Computed values

| compound | case | method | remark | activation energy from the adsorbed state [eV] | apparent activation energy (TS relative to the separated reactants) [eV] | reverse reaction barrier relative to the adsorbed product state [eV] | effective energy barrier including the desorption step (largest climb from any state to any later state) [eV] |
|---|---|---|---|---|---|---|---|
| α-cristobalite SiO2(101) with 4.9 single silanols per nm² | reaction O-Co(MeCp)* + H2O → O-Co(OH)* + MeCpH (co-reactant's ligand exchange; following O-H* + Co(MeCp)2 → O-Co(MeCp)* + MeCpH; the grafted Co is bonded to one O and one OH of the surface), 1.63 nm² cell | r2SCAN+rVV10 | this method missed its lab check on barriers; a higher saddle may lie on the way; a spin crossing wasn't calculated; the reference surface relaxed to a lower form | 1.15 | 0.30 | 0.86 | 1.59 |